Calculated properties

## SrCa2Ga2Al2 (space group R-3m, No. 166)
r2SCAN results
electron occupation of the 4s subshell per gallium atom: 1.2
occupied Ga 4s band center relative to the Fermi level: -6.94 eV
electron occupation of the 4p subshell per gallium atom: 3.0
occupied Ga 4p band center relative to the Fermi level: -2.43 eV
electron occupation of the 3p subshell per aluminum atom: 2.7
occupied Al 3p band center relative to the Fermi level: -2.45 eV

## RaEu2NiO5 (space group Immm, No. 71)
r²SCAN+U results
electron occupation of the 2p subshell per oxygen atom: 5.0
occupied O 2p band center relative to the valence band maximum: -2.32 eV

## Ca3Ga4Ge2 (space group C2/m, No. 12)
r2SCAN results
electron occupation of the 4s subshell per gallium atom: 1.1
occupied Ga 4s band center relative to the Fermi level: -7.16 eV
electron occupation of the 4p subshell per gallium atom: 2.6
occupied Ga 4p band center relative to the Fermi level: -3.03 eV
electron occupation of the 4s subshell per germanium atom: 1.3
occupied Ge 4s band center relative to the Fermi level: -9.17 eV

## La3ZnIn2 (space group P-3m1)
r2SCAN results
electron occupation of the 5s subshell per indium atom: 1.2
occupied In 5s band center relative to the Fermi level: -5.29 eV
electron occupation of the 5p subshell per indium atom: 2.1
occupied In 5p band center relative to the Fermi level: -1.32 eV